Within r²SCAN, Sc2MgMo in Pmmm is found to have an average Bader volume of Sc of 13.8 Å³, an average Bader volume of Mg of 22.7 Å³ and an average Bader volume of Mo of 34.7 Å³.